First-principles data

Calculations on spinel Cd2SiO4 with the study of doping limits (r2SCAN, against HSE06's band edges) yield a p-type doping limit above the valence-band top of 0.73 eV and a n-type doping limit below the conduction-band bottom of -0.32 eV.
Calculations on CdK2H4 in No. 62 with HSEsol yield a calculated band gap of 4.77 eV.
With r2SCAN+rVV10, we obtain for the BeZn3Te4 (110) surface in No. 215 a semilocal electron affinity of 3.12 eV and a semilocal ionisation energy of 5.40 eV.
With r²SCAN, we obtain for the (010) surface of TiGeSi in Fdd2 a work function of 3.78 eV.
With RPA, on RPBE's structures, we obtain for the (0001) surface of NiGaGe in R-3m (sites: 2) an adsorption energy of CO in the RPA of -0.45 eV.
With HSE06, we obtain for Ca2SrSbI3 in No. 123 a calculated band gap of 1.85 eV.
With r2SCAN+rVV10, we obtain for RuSrSi in No. 129 a net moment of 0.00 μB/atom.
With HSE06, we obtain for BiScTeO6 in P-31c a calculated least direct gap of 3.47 eV.